DFT results

Calculations on monoclinic SrSmAl8 [C2/m] with r²SCAN yield a volume of 21.1 Å³/atom.